DFT results

Within derived from perturbation theory for the dielectric response (r2SCAN), bismuth selenide (Bi2Se3) (Immm, No. 71) is found to have a maximum principal refractive index n_max of 5.61 and an average Born effective charge of Bi of 7.18 e.
As1 Br3 Ca3 (Pm-3m, No. 221) was studied in HSE06, where its calculated band gap equals 2.5 eV.
Within vdW-DF-cx, NbOCl2 (C2) is found to have a magnetic moment per atom of 0.0 μB/atom.
Within r2SCAN+rVV10, F6 H8 O3 Si7 (P1, No. 1) is found to have a magnetic moment per atom of 0.0 μB/atom.
Within r2SCAN, I1 Lu1 S1 (Pmmn, No. 59) is found to have a maximum zone-center phonon frequency without the nonanalytic correction of 325 1/cm, a dominant Raman peak position (120–400 cm⁻¹ window) of 156 1/cm, a Raman scattering efficiency of the strongest peak in the 120–400 cm⁻¹ range of 303.7 10⁻⁹ per cm and steradian, a total Raman efficiency S_tot in the 120–400 cm⁻¹ window without LO lines of 548.0 10⁻⁹ per cm and steradian and an integrated intensity of the strongest Raman peak between 120 and 400 cm⁻¹ relative to the whole spectrum of 35 %.
Within r2SCAN, IrSbAs (P21/c) is found to have an electronic dielectric constant of 18.97, a min ω_opt(Γ) of 91 1/cm and a maximum phonon frequency ω_max of 291 1/cm.
Within HSE06, Ca1 K2 O4 Zr1 (C2/m, No. 12) is found to have a calculated smallest direct band-gap energy Eg,dir of 4.99 eV.
Ca2 H6 Rh1 (Fm-3m, No. 225) was studied in r2SCAN, where its phonon-limited resistivity at 300 K along the most conductive direction (r2SCAN) equals 16.23 micro-ohm cm, its resistivity ratio of the least conductive to the most conductive direction at the r2SCAN level equals 1, its Ziman resistivity ρe-ph at T = 77 K (r²SCAN) equals 1.39 micro-ohm cm, its phonon-limited temperature coefficient of resistivity α (300 K) equals 0.555 % per K, its τ_Drude (300 K, r2SCAN) equals 34.1 fs and its ħω_p (r²SCAN) equals 2.97 eV.
Within HSE06, K1 O3 Pd2 (R-3m, No. 166) is found to have a calculated band gap of 1.8 eV.
B2AsP (R3m) was studied in an independent-particle absorption spectrum (r2SCAN, shifted to HSE06's gap), where its IPA optical dielectric constant equals 8.31, its Δn(ω→0) in the IPA equals 0.015, its index of refraction n(λ → ∞) at the independent-particle level equals 2.88, its difference in optical absorption threshold between polarizations equals 0.05 eV and its calculated absorption onset offset E_onset − Eg equals 2.17 eV.
Cs2 K2 P2 Zn1 (R-3m, No. 166) was studied in r2SCAN+rVV10, where its theoretical density equals 2.97 g/cm³, its decomposition energy ΔEd (compound minus competing phases) equals 26 meV per atom and its atomisation energy per atom equals 2.24 eV per atom.
Within phonons alone in r2SCAN, at 300 K, Cl2 P1 Sc2 (P-3m1, No. 164) is found to have an electronic mean free path ℓ at T = 300 K calculated with r²SCAN of 9.6 nm.